Calculated properties

Q: What does PBE give for Pt2SiGe (space group Pmc2_1, no. 26)?
A: The average distance from Ge to its 8 nearest neighbors is 2.689 angstrom.